When CH3_ad on the IrAl(110) facet terminated by both Al and Ir and already bearing CH2CHCH2 at a surface density of 2.9 nm⁻² (cell cross-section 1.02 nm^2) is calculated with rev-vdW-DF2, the shortest bond from adsorbate C to surface Ir is 2.17 Å and the C-H bond length within the adsorbate is 1.10 Å.
We ran r2SCAN+rVV10 on one NH3 molecule in glassy GeS2 (remark: not checked against measurements; a learned potential made the glass; in some cells one of the path's saddles is unconfirmed, so the barrier may be too low, or a lower path may be missing, or the barrier is only a lower bound for its path, or the top is approximate, as no saddle converged) and found that its barrier to permeation (highest point of the easiest path through the glass, relative to the free gas, median over 5 cells) is -0.03 eV, its barrier to permeation with zero-point energy (highest point of the easiest path through the glass, relative to the free gas, median over 5 cells) is 0.03 eV, its barrier to diffusion (highest point of the easiest path through the glass, relative to the lowest site, median over 5 cells) is 1.08 eV and its barrier to diffusion with zero-point energy (highest point of the easiest path through the glass, relative to the lowest site, median over 5 cells) is 1.07 eV.
When the point defect Co(Ga) in IGZO in P2/m (Ga/Zn order: rows, defect charge: -1, electron spin S: 3/2, approx. point group: Cs) is calculated with HSE, the net spin on all the Co atoms is 2.74 electrons, the net spin on all the Ga atoms is 0.01 electrons, the net spin on all the In atoms is 0.00 electrons, the net spin on all the O atoms is 0.24 electrons and the net spin on all the Zn atoms is 0.01 electrons.
When the Ge(Al)-Ge(Al) associate in alpha-alumina (charge -1, spin 1/2, about C1 symmetry, nucleus: Al with 6 O at 1.82 to 1.99 Å, 2.85 Å from the atom with the most spin) is calculated with HSE (remark: this charge is never the stable one; the isotropic part lacks core polarization), the isotropic ²⁷Al hyperfine coupling a is -4.78 MHz and the axial ²⁷Al hyperfine coupling b (A∥ = a + 2b) is 0.49 MHz.
When cleavage fracture on a (111) plane decorated with P_Ge substitutional defects in germanium in Fd-3m (P areal density 1.79 nm⁻², i.e. 1 per 4 in-plane primitive cells, uncharged cell, interlayer spacing 2.46 Å at the cut) is calculated with r²SCAN, the rigid separation energy (at a rigid opening of 2.2 Å) is 1.964 J/m² and the rigid separation energy (rigidly separated, far apart) is 2.072 J/m².
When Ni/Si-terminated NiSi(010) with one Si atom 3.3 Å below the surface replaced by Mo (axes chosen so that b < a < c) is calculated with BEEF-vdW on rescaled rev-vdW-DF2 geometries (remark: the same calculation in rev-vdW-DF2 missed its lab check on pure metals), the substitution energy (Mo taken from solid Mo, Si returned to solid Si) is 1.82 eV and the segregation energy (from the like site 5.0 Å deep, negative if this site is favored) is -0.97 eV.
We ran r2SCAN+rVV10//rev-vdW-DF2 on the reaction AlCl2* → AlCl* + Cl* on Al/Co-terminated CoAl(110) precovered with 5.5 P per nm² (0.91 nm² cell) (remark: this method puts whole depositions too far uphill; the energy of spin polarization is rev-vdW-DF2's; the program warned about an electronic state; the slab's lower magnetic state isn't used) and found that its reaction energy (each species adsorbed separately) is 0.83 eV.
When vacancy-assisted lanthanum migration in Al3Ni2 in P-3m1 (substituting for Al, as a complex with a vacant Al site) is calculated with RPBE on r2SCAN geometries (remark: not checked against measurements; the host rearranges differently round the pair and the lone vacancy), the solute-vacancy binding energy (positive if they attract) is 2.84 eV.
When the Cl(O)-Li(Ga) associate in beta-gallium oxide in C2/m (charge 0, spin 1/2, on the Ga site with 4 O at a mean 1.84 Å and the O site with 3 Ga at a mean 1.91 Å, about C1 symmetry, nucleus: Cl with 1 Li at 2.27 Å and 2 Ga at 2.33 to 2.35 Å, part of the defect, 3.01 Å from the atom with the most spin) is calculated with HSE (remark: the isotropic part lacks core polarization; in a test radical the isotropic part was over 25% off the all-electron value), the isotropic ³⁵Cl hyperfine coupling a is 1.95 MHz and the axial ³⁵Cl hyperfine coupling b (A∥ = a + 2b) is 2.64 MHz.
When the recoil ejection of MgF from the surface of initially bare MgO(100), then modified (O replaced by 2 F: 11.4 per nm²) (kick along the outward normal to the group MgF as a whole with ligands that it shared with its neighbours, which has 4 Mg-F and 1 F-Mg bonds to the surface and whose Mg lies 0.45 Å below the highest atom, 1.41 nm² cell at 0 K) is calculated with PBEsol on r2SCAN geometries (remark: not checked against measurements), the frozen-atom removal energy (to take neutral MgF far away with every atom frozen) is 10.00 eV.
We ran rev-vdW-DF2 on the reaction Mo((CH3)3CN)2(N(CH3)2)2* → Mo((CH3)3CN)2(CH3NCH2)(N(CH3)2)* + H* on Si-terminated Mo5Si3(110) (remark: this method missed its lab check) and found that its activation barrier from the adsorbed reactant is 1.00 eV and its energy of the transition state relative to the gas-phase reactant is -1.28 eV.
We ran HSE06 on r2SCAN+rVV10 geometries on rs-AlN with 8.33 cation% Li and 16.7 cation% Si (fully relaxed Al36Si8Li4N48 supercell, one special quasi-random structure) (remark: not checked against measurements) and found that its highest filled level relative to the wurtzite phase's (aligned at the anions) is -0.61 eV and its lowest empty level relative to the wurtzite phase's (aligned at the anions) is 0.19 eV.
When the point defect Ir(Al) in wurtzite aluminum nitride (q = -1, S = 3/2, n_def = 1×10²⁰ cm⁻³, without phonon–carrier scattering, orientational average) is calculated with PBEsol (partly with r2SCAN force constants) + T-matrix and Boltzmann transport (remark: the same calculation in r2SCAN missed its lab check on dopants that give free carriers; the defect's scattering is probably a little low; leaves out scattering by the defect's spin or reorientation), the lattice thermal conductivity at 300 K (with only the defect's force-constant change) is 143 W/(m K).
When indium phosphide in P63mc (wurtzite phase) is calculated with GGA-PBEsol, the lattice constant a is 4.149 Å and the lattice constant c is 6.811 Å.
When an O vacancy with added OH near the interface of SiO2 on Si(001) (model 2) (located in Si, interface 1 at a distance of 0.8 Å) is calculated with TASK (remark: one site in one model; one charge is only metastable; a lower structure may be missing; the same calculation in HSE06 missed its lab check), the transition level above valence band of Si (+1/0) is 1.17 eV.
When a Ga atom (bonded to 4 O; to 5 O without the defect; 3.11 Å from the defect) at interstitial H (charge -1; as a hydroxyl; nearest metals Ga at 2.4 Å, In at 2.6 Å, Ga at 2.7 Å, Ga at 2.8 Å and Ga at 3.1 Å) in amorphous In-Ga oxide (In:Ga = 1:2) is calculated with LAK on r2SCAN geometries (remark: such values missed their lab check; a learned potential made the glass; metals trap two of the electrons, and in HSE06 such forms are almost never as stable as charge +1; includes a lasting rearrangement of the glass), the quadrupole coupling C_Q of ⁷¹Ga is 15.7 MHz.